Simulation summary

Mg3MnO4 (Cmmm) by DFT-r2SCAN (remark: not the ground state) → ρ 4.092 g/cm^3, average nearest-neighbor distance 2.114 Å, a-axis length 6.045 Å, b-axis length 8.535 Å, cell parameter along the c axis 3.018 Å, average nearest-neighbor distance at the 6-coordinate Mn site 2.178 Å
FeNi4In5 (P4/mmm) by DFT-PBEsol → ρ 9.553 g/cm^3, average nearest-neighbor distance 2.687 Å, a-axis length 3.092 Å, cell parameter along the c axis 15.72 Å, average nearest-neighbor distance at the 8-coordinate Ni site 2.684 Å
Mg2HgZnSeTe3 (Amm2) by DFT-HSE06 → ρ 5.191 g/cm^3, average nearest-neighbor distance 2.640 Å, a-axis length 8.897 Å, b-axis length 8.859 Å, cell parameter along the c axis 12.60 Å
ReNCl (P4/nmm) by DFT-PBEsol → ρ 8.488 g/cm^3, average nearest-neighbor distance 2.273 Å, a-axis length 3.380 Å, cell parameter along the c axis 8.073 Å, average nearest-neighbor distance at the 4-coordinate Re site 2.008 Å